DFT results

tetragonal ZnAgCuSiTe$_4$ (space group I$\bar{4}$, #82)
functional: PET-OMat-S (machine-learned potential)
formation energy from the elements: -0.2 eV/atom

trigonal ScZnRbBr$_6$ (space group P312, #149)
functional: DFT (PBEsol)
lowest ω$_{opt}$(Γ) (< 0 if imaginary): 40.64 cm^-1
average ε$_∞$: 3.423
direction-averaged n(0): 1.850
n$_e$ − n$_o$: -0.223

rhombohedral Ge$_2$SnN$_4$ (space group R3m, #160)
functional: DFT (r2SCAN)
remark: doubtful: two programs disagree under PBEsol
formation energy from the elements: 0.1 eV/atom

tetragonal TaRb$_2$FrO$_4$ (space group I$\bar{4}$2m, #121)
functional: DFT (r2SCAN)
lattice constant a: 6.828 Å
lattice constant c: 8.202 Å
crystallographic density D$_x$: 5.549 g/cm^3
average nearest-neighbor distance: 2.277 Å
d$_{min}$(Rb–first shell): 2.757 Å
largest Rb–ligand distance in the first coordination shell: 2.757 Å

BaZn3O4 (space group Cmmm)
functional: optB86b-vdW
remark: doubtful: it includes the strain energy of another functional's geometry
formation energy from the elements: -1.7 eV/atom

VMoN (space group P31m)
functional: PET-OMat-S (machine-learned potential)
mean atomic volume: 11 Å3/atom

trigonal Ga$_3$Pb$_3$Ge$_2$SbO$_{14}$ (space group P321, #150)
functional: hybrid DFT (HSE06)
crystallographic density D$_x$: 6.858 g/cm^3
average nearest-neighbor distance: 1.893 Å
lattice constant a: 8.488 Å
lattice constant c: 5.130 Å
average Pb-site bond length (8 nearest neighbors): 2.712 Å

TlAuI2 (space group C2/m)
functional: TPSS
mean atomic volume: 44 Å3/atom

tetragonal Zn$_2$HgCdSe$_4$ (space group I$\bar{4}$, #82)
functional: hybrid DFT (HSE06)
calculated minimum vertical band gap: 1.359 eV

Na2AlGaTe4 (space group I-42m)
functional: DFT (r2SCAN)
crystallographic density D$_x$: 4.630 g/cm^3
average nearest-neighbor distance: 2.842 Å
lattice constant a: 8.265 Å
lattice constant c: 6.858 Å
average Te-site bond length (2 nearest neighbors): 2.647 Å

tetragonal CuIr$_2$Ta (space group I4/mmm, #139)
functional: optB88-vdW
density of electronic states g(E) within roughly 0.2 eV on either side of the Fermi level: 0.513 states/eV per atom
mean Fermi speed: 5.445 10⁵ m/s

tetragonal Rh$_4$Zr$_4$Zn$_3$Mg (space group I4mm, #107), uniaxially strained by -2.4% along [001]
functional: PET-OMat-S (machine-learned potential)
lowest ω$_{opt}$(Γ) (< 0 if imaginary): 61.46 cm^-1

triclinic Zr$_2$Hf$_4$Mg$_3$ (space group P$\bar{1}$, #2)
functional: AM05
density of electronic states g(E) within roughly 0.2 eV on either side of the Fermi level: 0.592 states/eV per atom

orthorhombic Ni$_2$Sc$_4$In$_3$Mg (space group Amm2, #38)
functional: MACE-MPA-0 (machine-learned potential)
compression modulus: 64 GPa

tetragonal CdNaSb (space group P4/nmm, #129)
functional: r2SCAN+rVV10
electron effective mass: 0.20 m₀

CaLaIrCu (space group Amm2)
functional: AM05
density of electronic states g(E) within roughly 0.2 eV on either side of the Fermi level: 0.570 states/eV per atom
mean Fermi speed: 3.999 10⁵ m/s

rhombohedral InZnAsS (space group R3m, #160)
functional: PET-OMAD-S (machine-learned potential)
lowest ω$_{opt}$(Γ) (< 0 if imaginary): 48.77 cm^-1

monoclinic Zn$_2$HgCd$_3$Te$_6$ (space group Cm, #8)
functional: hybrid DFT (HSE06)
mean atomic volume: 33 Å3/atom

tetragonal In$_3$CuP$_2$Se$_2$ (space group P$\bar{4}$m2, #115)
functional: DFT (PBEsol)
Hill shear modulus: 26.31 GPa
polycrystalline Young's modulus (Hill): 69.37 GPa
elastic stiffness coefficient c$_{11}$: 106.2 GPa
elastic stiffness coefficient c$_{12}$: 32.59 GPa
elastic stiffness coefficient c$_{13}$: 52.44 GPa
elastic stiffness coefficient c$_{33}$: 85.02 GPa

orthorhombic Cu$_2$K$_2$SSe (space group Amm2, #38)
functional: r2SCAN+D3(BJ)-ATM
lowest ω$_{opt}$(Γ) (< 0 if imaginary): 34.10 cm^-1
average ε$_∞$: 4.361
direction-averaged n(0): 2.088

monoclinic YInLi$_2$Se$_4$ (space group P2/m, #10)
functional: DFT (PBEsol)
remark: doubtful
average ε$_∞$: 8.630
direction-averaged n(0): 2.938

cubic PdNb$_3$ (space group Pm$\bar{3}$n, #223)
functional: DFT (PBEsol)
remark: doubtful
intrinsic resistivity at 300 K: 244 μΩ-cm

tetragonal CaCsP (space group P4/nmm, #129)
functional: SCAN0
calculated band-gap energy: 3.2 eV

rhombohedral In$_2$Y$_2$S (space group R$\bar{3}$m, #166), (0001)-plane biaxial strain: +2%
functional: r2SCAN+D3(BJ)
mean atomic volume: 27 Å3/atom